Simulation summary

α-Al2O3(0001) (hydroxylated, bridging OH: 15.3 nm⁻²), band of the bend of OH bonded to two Al (the 4th highest in wavenumber of 4 such; one mode per cell) at the reacting site after the step O-H* + O-HfCl3* → (O)2HfCl2* + HCl (earlier: HfCl4 binds at O-H and loses Cl as HCl), simulation cell of 1.4 nm² / r2SCAN+rVV10 (remark: not checked against measurements; the product may have lower forms; less sure, as it couples to atoms that were held) / IR intensity per cell with the field normal to the surface: 0.2 km/mol